| crystal | space group | case | functional | remark | result |
|---|---|---|---|---|---|
| Rh₂MnTi | P4/mmm | - | MS0 | not the ground state | electronic DOS in a window of about ±0.2 eV centered on the Fermi energy 0.484 states/eV per atom; ⟨vF⟩ 4.065 10⁵ m/s; spin polarisation near the Fermi level 9.15 %; largest local spin magnetic moment μ_spin 3.893 Bohr magnetons |
| WTiO₅ | Amm2 | (010) in-plane biaxial strain of -1% | r²SCAN | - | electronic DOS in a window of about ±0.2 eV centered on the Fermi energy 0.077 states/eV per atom; strain energy 4.380 meV per atom; ⟨σ∥⟩ (tension positive) -5.116 GPa |
| VMo₂Te₆ | C2/m | - | LDA | - | electronic DOS in a window of about ±0.2 eV centered on the Fermi energy 0.677 states/eV per atom; spin polarisation near the Fermi level 24.94 %; largest local spin magnetic moment μ_spin 1.227 Bohr magnetons |
| ordered Sb₃Te₀.₅Se₁.₅ | Pm | - | GGA-PBEsol | - | electronic DOS in a window of about ±0.2 eV centered on the Fermi energy 0.445 states/eV per atom |